compound  symmetry  functional  result
ZrAg₂Sr₂S₅  C2/m  r2SCAN, harmonic  lowest Γ-point optical phonon frequency (r2SCAN, negative if imaginary) 18 cm-1; r2SCAN maximum zone-center phonon frequency without the nonanalytic correction 335 cm-1; softest cell-doubling zone-boundary phonon in r2SCAN (imaginary frequencies given as negative) 14 cm-1; wavenumber of the largest imaginary mode at the r²SCAN level (written as negative, 0 if absent) 0 cm-1; upper limit of the r2SCAN phonon spectrum 350 cm-1; centre of gravity of the r²SCAN vibrational density of states 159 cm-1
Al₅In₃O₁₂  Ia-3d  r2SCAN, harmonic  lowest Γ-point optical phonon frequency (r2SCAN, negative if imaginary) 94 cm-1; r2SCAN maximum zone-center phonon frequency without the nonanalytic correction 901 cm-1; softest cell-doubling zone-boundary phonon in r2SCAN (imaginary frequencies given as negative) 89 cm-1; wavenumber of the largest imaginary mode at the r²SCAN level (written as negative, 0 if absent) 0 cm-1; upper limit of the r2SCAN phonon spectrum 901 cm-1; centre of gravity of the r²SCAN vibrational density of states 426 cm-1
Bi4HfSi5O18  Pm  r2SCAN, harmonic  lowest Γ-point optical phonon frequency (r2SCAN, negative if imaginary) -19 cm-1; r2SCAN maximum zone-center phonon frequency without the nonanalytic correction 1053 cm-1; softest cell-doubling zone-boundary phonon in r2SCAN (imaginary frequencies given as negative) -47 cm-1; wavenumber of the largest imaginary mode at the r²SCAN level (written as negative, 0 if absent) -47 cm-1; upper limit of the r2SCAN phonon spectrum 1096 cm-1
MnMg₃₁O₃₂  Pm-3m  harmonic phonons (r2SCAN, with PBEsol+U's Born charges)  lowest Γ-point optical phonon frequency (r2SCAN, negative if imaginary) 184 cm-1; r2SCAN maximum zone-center phonon frequency without the nonanalytic correction 631 cm-1; softest cell-doubling zone-boundary phonon in r2SCAN (imaginary frequencies given as negative) 120 cm-1; wavenumber of the largest imaginary mode at the r²SCAN level (written as negative, 0 if absent) 0 cm-1; upper limit of the r2SCAN phonon spectrum 699 cm-1; centre of gravity of the r²SCAN vibrational density of states 396 cm-1